DFT results

According to r2SCAN, wurtzite beryllia (#186) has a heat of formation of -2.98 eV atom⁻¹. As measured, it has a formation enthalpy of -610.9 kJ/mol (298 K). According to r2SCAN, an O–F defect pair (O_N–F_N) in wurtzite gallium(III) nitride (#186) has an ε(+/3+) − E_v of 1.45 eV. According to r2SCAN, the (010) surface of NiPd4Al (Cmmm) (ending in 2 Pd over NiAl) has an outward relaxation of surface Pd atoms relative to the slab center of 0.00 Å. According to r2SCAN+rVV10 with HSE06 band edges, Te vacancy in Ga2TeSe4 (I4/m) (in the growth that favours it most) has an E_form at the VBM (q = -2) of 2.83 eV. At the r2SCAN level, a dilute C substitutional on Ge in La2Zn6Ge3 (#189) shows an enthalpy of solution at saturation of 2.64 eV and a volume change of -11.9 Å³ per solute atom. According to r2SCAN+U, the (10-12) surface of ScInW2O8 (P-3m1) (ending in half a plane of O over O) has an energy of occupied surface states above the valence band maximum of 0.67 eV, an E_CBM − E_SS (lowest unoccupied surface state) of 0.32 eV and an isotropic part of the surface stress tensor (positive for tension) of -0.3 N/m. According to r2SCAN+rVV10, the (100) surface of RbIn3S5 (P2/m) (ending in half a plane of S over S and InS) has a surface energy of 0.53 J m⁻². At the r2SCAN with HSE06 band edges level, a Eu substitutional on Y in Y3ONS2 (#12) (lattice site 4i, frac. coords [0.2, 0, 0.67]) shows a free-to-bound emission linewidth at 300 K (hole capture in charge state -1) of 0.39 eV. According to r2SCAN with HSE06 band edges, a Sm substitutional on Sn in ordered BeSn0.5Ge0.5P2 (#82) (under the most favorable growth conditions for the defect) has a formation energy for E_F in the middle of the band gap of 2.63 eV. According to r2SCAN with HSE06 band edges, a F substitutional on O in aluminium vanadate (#2) (2i site at (0.25, 0.8, 0.53), under the growth conditions most favorable for the defect) (remark: further charges may be stable) has a formation energy for E_F in the middle of the band gap of 0.46 eV. At the r2SCAN level, a random alloy of ScS0.233P0.767 (Fm-3m) shows a mixing energy of -54.8 meV atom⁻¹, a symmetric Margules parameter W of -0.613 eV per shared site, a volumetric mass density of 3.41 g/cm^3 and a volume expansion relative to Vegard's rule of 0.0 %. According to r2SCAN, the (10-10) facet of Fe2Co3Ge (#164) (outermost layer a half layer of CoGe, subsurface FeCo) has an atom-projected moment m of the Co atoms closest to the surface of 1.88 μB and an atom-projected moment m of the Fe atoms closest to the surface of 3.14 μB. According to r2SCAN, a self-trapped hole in SrCuScSe2S (Cmcm) (remark: no self-trapped carrier was found) has a self-trapping energy E_ST of 0.00 eV. At the r2SCAN with HSE06 band edges level, a F substitutional on O in Sr2ZrO4 (#55) (4g (0.21, 0.05, 0)) (remark: further charges may be stable) shows a ZPL position for hole capture by a center of charge 0 of 4.53 eV, a structural relaxation energy after a defect of charge 0 captures a hole of 1.16 eV, a ⟨ħω⟩ (h⁺ capture, initial q = 0) of 59 meV, a lower bound on the electron–phonon coupling strength (Huang–Rhys S) for hole capture at defect charge 0 of 19.7, a classical barrier height E_b for nonradiative h⁺ capture at q = 0 of 2.46 eV and a PL peak position for radiative hole capture by the 0 charge state of 3.37 eV. At the r2SCAN+rVV10 level, the (100) facet of SBT (#36) (outermost layer O, subsurface Bi, from the bulk band edges) shows a conduction band minimum below the vacuum level of 2.50 eV. In experiments on SrBi2Ta2O9 (Cmc21), the electron affinity is 3.4 eV (film, XPS). According to r2SCAN+U+rVV10, nickel dioxide (#164) has an exfoliation energy per unit area of 22.2 meV/Å^2, an exfoliation energy per atom of 49 meV atom⁻¹, a monolayer IP of 9.14 eV and an electron affinity E_EA of the free-standing monolayer of 6.96 eV.